optB88-vdW predicts that monoclinic Hf<sub>2</sub>Nb<sub>2</sub>B<sub>3</sub> in No. 12 (+2% (001) biaxial strain) has a DOS within ~0.2 eV of E<sub>F</sub> of 0.483 states/eV per atom.
optB86b-vdW predicts that tetragonal TaAl<sub>8</sub> in No. 139 has a DOS within ~0.2 eV of E<sub>F</sub> of 0.566 states/eV per atom.
WC gives monoclinic HfH<sub>4</sub> in No. 15 (at p = 2 GPa) a DOS within ~0.2 eV of E<sub>F</sub> of 0.060 states/eV per atom.
GGA-PBEsol predicts that orthorhombic FeTi<sub>2</sub>Si<sub>2</sub> in No. 71 (shear strain of +4.5% between the [001] and [010] directions) has a DOS within ~0.2 eV of E<sub>F</sub> of 0.724 states/eV per atom, an E<sub>strained</sub> − E<sub>unstrained</sub> of 11.58 meV atom⁻¹ and a shearing stress (τ) of 6.076 GPa.
r²SCAN predicts that Dy3Ag3Si2Ge in P-62m has a DOS within ~0.2 eV of E<sub>F</sub> of 0.944 states/eV per atom, a spin polarization near E<sub>F</sub> of -81.44 % and a largest single-site spin moment (m<sub>max</sub>) of 4.748 μ_B.
GGA-PBEsol predicts that monoclinic Ca<sub>2</sub>N<sub>2</sub>S in No. 15 (at p = 4 GPa) has a DOS within ~0.2 eV of E<sub>F</sub> of 0.558 states/eV per atom.
r²SCAN-L predicts that Ti4Mn3Fe in P4/mmm (+1% biaxial strain in the (100) plane) has a DOS within ~0.2 eV of E<sub>F</sub> of 1.002 states/eV per atom.
vdW-DF3-opt1 predicts that orthorhombic Mo<sub>3</sub>RuCN in No. 44 (remark: doubtful: the average over energy may be far from the value at the Fermi level itself, and can even change the other way) has a DOS within ~0.2 eV of E<sub>F</sub> of 0.678 states/eV per atom.
PBEsol+U+SOC predicts that orthorhombic Ca<sub>2</sub>PtCuAl<sub>4</sub> in No. 38 has a DOS within ~0.2 eV of E<sub>F</sub> of 0.394 states/eV per atom.
OFR2 predicts that trigonal PdAuSb<sub>2</sub> in No. 164 (at p = 2 GPa) has a DOS within ~0.2 eV of E<sub>F</sub> of 0.408 states/eV per atom and an avg. Fermi velocity v<sub>F</sub> of 7.657 10⁵ m/s.
r²SCAN predicts that trigonal VIr<sub>4</sub>Si<sub>5</sub> in No. 156 has a DOS within ~0.2 eV of E<sub>F</sub> of 0.402 states/eV per atom.
r²SCAN gives cubic PtAg<sub>3</sub> in No. 221 a DOS within ~0.2 eV of E<sub>F</sub> of 0.293 states/eV per atom and an avg. Fermi velocity v<sub>F</sub> of 9.729 10⁵ m/s.
PBEsol+SOC predicts that tetragonal CrPt<sub>4</sub> in No. 87 (remark: not the ground state) has a DOS within ~0.2 eV of E<sub>F</sub> of 1.401 states/eV per atom, a largest single-site spin moment (m<sub>max</sub>) of 2.397 μ_B and a maximum absolute local orbital moment of 0.163 μ_B.
HSE gives hexagonal EuZnBi in No. 194 a DOS within ~0.2 eV of E<sub>F</sub> of 0.336 states/eV per atom, a spin polarization near E<sub>F</sub> of 2.92 % and a largest single-site spin moment (m<sub>max</sub>) of 6.763 μ_B.
r²SCAN predicts that rhombohedral Si<sub>3</sub>Ge<sub>6</sub>C in No. 160 has a DOS within ~0.2 eV of E<sub>F</sub> of 0.052 states/eV per atom.
GGA-PBEsol gives WC-type NbN in No. 187 (at p = 1.5 GPa) a DOS within ~0.2 eV of E<sub>F</sub> of 0.124 states/eV per atom and an enthalpy difference with respect to the P63/mmc structure of -185.1 meV atom⁻¹.
MS2 gives hexagonal LaB<sub>4</sub>C<sub>4</sub> in No. 187 (+1.2% (0001) biaxial strain) a DOS within ~0.2 eV of E<sub>F</sub> of 0.405 states/eV per atom, an E<sub>strained</sub> − E<sub>unstrained</sub> of 4.397 meV atom⁻¹ and an avg. in-plane stress (+ = tension) of 6.286 GPa.
HSE gives tetragonal CeRuBiO in No. 129 a DOS within ~0.2 eV of E<sub>F</sub> of 0.218 states/eV per atom, a spin polarization near E<sub>F</sub> of -4.96 % and a largest single-site spin moment (m<sub>max</sub>) of 0.930 μ_B.
HSE predicts that rhombohedral Mg<sub>4</sub>Pd<sub>3</sub>Au in No. 166 has a DOS within ~0.2 eV of E<sub>F</sub> of 0.298 states/eV per atom.
r²SCAN predicts that tetragonal Cu<sub>3</sub>PTe<sub>4</sub> in No. 121 has a DOS within ~0.2 eV of E<sub>F</sub> of 0.151 states/eV per atom.
TM gives cubic VRh<sub>3</sub> in No. 221 (+0.8% (111) biaxial strain) a DOS within ~0.2 eV of E<sub>F</sub> of 0.585 states/eV per atom, an avg. Fermi velocity v<sub>F</sub> of 4.796 10⁵ m/s, an E<sub>strained</sub> − E<sub>unstrained</sub> of 2.980 meV atom⁻¹ and an avg. in-plane stress (+ = tension) of 4.656 GPa.
r²SCAN-L gives CrB-type ZrSi (ε_[100] = +0.75%, uniaxial) a DOS within ~0.2 eV of E<sub>F</sub> of 0.271 states/eV per atom, an avg. Fermi velocity v<sub>F</sub> of 4.708 10⁵ m/s, an E<sub>strained</sub> − E<sub>unstrained</sub> of 0.483 meV atom⁻¹ and a uniaxial tensile stress (negative in compression) of 1.267 GPa.
BLYP gives cubic CdHfPd<sub>2</sub> in No. 225 a DOS within ~0.2 eV of E<sub>F</sub> of 0.651 states/eV per atom, an avg. Fermi velocity v<sub>F</sub> of 5.479 10⁵ m/s, a Voigt–Reuss–Hill shear modulus of 32.48 GPa, a Hill-averaged Young's modulus of 89.69 GPa, an elastic tensor component C<sub>11</sub> of 149.1 GPa and an elastic tensor component C<sub>12</sub> of 113.6 GPa.
r²SCAN predicts that tetragonal PdB in No. 141 has a DOS within ~0.2 eV of E<sub>F</sub> of 0.281 states/eV per atom.